At the DD-RSH-CAM level, interstitial Mn in GeSi3 in P-4m2 (an ordered alloy) (remark: a lower state may be missing; a less sure level; may be too deep; less sure for a partly filled d or f shell; this method missed its lab check) shows a transition level ε(2+/+) measured down from the CBM of 0.21 eV. According to r²SCAN, Be on Ti's site in amorphous Ti38B25N37 (mean over sites) (remark: not checked against measurements; a learned potential made the glass) has a substitutional formation energy referenced to bulk Be and bulk Ti of 1.82 eV. According to rev-vdW-DF2//r2SCAN+rVV10, the ligand transfer F* + SiCl(CH3)3 → Cl* + SiF(CH3)3, which hands Cl to a top Ga atom (originally bonded to 5 F) on five-coordinate site of GaF3(01-12) (2.01 nm² cell) (remark: not checked against measurements) has a ΔE_min of the bound states found relative to the separated reactants of -1.91 eV. According to transition-state theory on rev-vdW-DF2 on r2SCAN+rVV10 geometries, one HCl molecule in non-crystalline GeS2 (remark: not checked against measurements; a learned potential made the glass; for the intact gas, which may also react with the glass; may be too low, as a cell with no path isn't counted; uncertain by an order of magnitude or more; a real film may be far more permeable; in some cells the top is approximate, as no saddle converged) has a 4-cell median of log₁₀ permeability at 200 °C in the dilute limit, with permeability in mol·m/(m²·s·Pa) of -19.6 and a 4-cell median of log₁₀ permeability at 400 °C in the dilute limit, with permeability in mol·m/(m²·s·Pa) of -18.2.